| Crystal | Space group | Method | Result |
|---|---|---|---|
| rhombohedral Mg₃Pt₃In | R3̄m, rhombohedral | DFT-r2SCAN | resistivity times mean free path along worst axis 13.1 ×10⁻¹⁶ Ω m² |
| MgMn6O12 | Cc | r2SCAN+U | shear modulus 80.3 GPa; Young's modulus 199 GPa; Poisson ratio 0.24; density 4.61 g/cm³; hydrostatic bulk modulus 110 GPa; universal anisotropy index 1.3 |
| monoclinic K₂Ni₂TeO₆ | C2/m, monoclinic | r2SCAN+U | electrons per atom (filled shells, K 3p) 5.9; band centre from the valence band top (filled shells, K 3p) -12.50 eV; electrons per atom (filled shells, Ni 3d) 8.2; band centre from the valence band top (filled shells, Ni 3d) -2.40 eV; electrons per atom (filled shells, Te 5s) 0.7; band centre from the valence band top (filled shells, Te 5s) -9.34 eV |
| orthorhombic Zr₃Cu₄Si₄ | Immm, orthorhombic | DFT-r2SCAN | elastic constant (C44) 71.3 GPa; elastic constant (C55) 88.3 GPa; elastic constant (C66) 128 GPa |
| cubic Fr₂RbYBr₆ | Fm3̄m, cubic | r2SCAN+rVV10 | calculated band gap 4.70 eV |
| Nb3CoB7 | Cmcm | DFT-r2SCAN | calculated band gap 0.00 eV |
| cubic Y₂MnGa₆ | Fm3̄m, cubic | DFT-r2SCAN | shear modulus 44.4 GPa; Young's modulus 113 GPa; Poisson ratio 0.27; density 6.52 g/cm³; hydrostatic bulk modulus 83.0 GPa; universal anisotropy index 1.0 |
| tetragonal TbRu₂Si₂ | I4/mmm, tetragonal | DFT-r2SCAN | unscreened plasma energy of free electrons 4.76 eV; least unscreened plasma energy over polarisations 4.23 eV; lowest plasmon 18.28 eV; sunlight absorbed by an opaque piece 48 %; daylight through a 10 nm film 30 %; width of hyperbolic range 0.00 eV |
| tetragonal TiRhPdAl | I4̄m2, tetragonal | DFT-r2SCAN | electrons per atom (filled shells, Ti 3d) 2.8; band centre from the Fermi level (filled shells, Ti 3d) -2.66 eV; electrons per atom (filled shells, Rh 4d) 8.4; band centre from the Fermi level (filled shells, Rh 4d) -3.24 eV; electrons per atom (filled shells, Pd 4d) 9.2; band centre from the Fermi level (filled shells, Pd 4d) -4.35 eV |
| orthorhombic Sc₅Pt₂Au₂ | Cmce, orthorhombic | DFT-r2SCAN | electrons per atom (filled shells, Sc 3d) 1.8; band centre from the Fermi level (filled shells, Sc 3d) -2.24 eV; electrons per atom (filled shells, Pt 5d) 9.0; band centre from the Fermi level (filled shells, Pt 5d) -3.91 eV; electrons per atom (filled shells, Au 5d) 9.6; band centre from the Fermi level (filled shells, Au 5d) -5.21 eV |
| Rb4Cd2PbSn | Amm2 | DFT-r2SCAN | hole mass (along b) 0.64 m_e; hole mass (along a) 1.3 m_e; hole mass (along c) 3.1 m_e |
| monoclinic NaTlIn₂Cl₄ | P2/m, monoclinic | r2SCAN+SOC | valence spin splitting 0.00 meV; valence spin splitting coefficient α 0.00 eV Å; conduction spin splitting 0.00 meV; conduction spin splitting coefficient α 0.00 eV Å |
| trigonal NaCuPuCl₆ | P3̄1c, trigonal | r2SCAN+U+rVV10 | site moments (Cu) -0.09 μB; site moments (Pu) 3.96 μB |
| tetragonal Mg₆ZnMnO₈ | P4/mmm, tetragonal | r2SCAN+U | formation energy -2.72 eV per atom |
| tetragonal Cu₂MgAlTe₄ | I4̄2m, tetragonal | r2SCAN+rVV10 | states at Fermi level with spin-orbit coupling 0.54 per eV per atom |
| hexagonal lanthanum indate (LaInO₃) | P6₃/mmc, hexagonal | DFT-r2SCAN | hole mass (in the ab plane) 3.4 m_e; hole mass (along c) 2.7 m_e |